Calculated properties

Q: What does PBEsol on HSE06 geometries give for an Au substitutional on Ti in tetragonal TiSrO$_{3}$ [I4/mcm, no. 140] (charge -2, spin 1/2, about C1 symmetry, nucleus: Sr with 11 O at 2.55 to 2.91 Å, 3.4 Å from the atom with the most spin) (remark: this charge is never the stable one; some of the distortion may be the host's own)?
A: The electric quadrupole coupling constant of strontium-87 is -13.9 MHz and the integrated spin magnetization in the atom's Voronoi volume is -0.001 electrons.

Task: estimate the r2SCAN on HSE06 geometries result for C on O's site next to Sr on Zr's site in monoclinic ZrO2 [P21/c] (charge +1, spin 1/2, on the O site with 3 Zr at a mean 2.09 Å, about C1 symmetry, nucleus: Sr with 6 O at 2.31 to 2.44 Å and 1 C at 2.54 Å, part of the defect, 2.54 Å from the atom with the most spin) (remark: this charge is never the stable one).
Answer: electric quadrupole coupling constant of strontium-87 89.7 MHz and integrated spin magnetization in the atom's Voronoi volume 0.012 electrons

Q: What does PBEsol on HSE06 geometries give for Sr on Hf's site next to Ti on Hf's site in monoclinic HfO2 [P21/c] (charge -1, spin 1/2, about C1 symmetry, nucleus: Sr with 7 O at 2.27 to 2.55 Å, part of the defect, 4.45 Å from the atom with the most spin) (remark: this charge is never the stable one; the sign means little, as η is near 1)?
A: The electric quadrupole coupling constant of strontium-87 is 84.7 MHz.